## Y-Pt-Al compound YPt2Al3 [P6/mmm]
MACE-MPA-0 (machine-learned potential) results
bulk modulus: 140 GPa

## Hf3NiN [Cmcm]
DFT (PBEsol) results
bulk modulus: 186 GPa

## Sc-Co-Ir-Sn compound Sc3CoIrSn [I4/mmm]
r2SCAN meta-GGA results
remark: doubtful: it relaxed to a cell whose proportions differ from the given one's by over 8%
bulk modulus: 107 GPa

## AgGaSe2O8 [C2/m]
DFT (PBEsol) results
bulk modulus: 43 GPa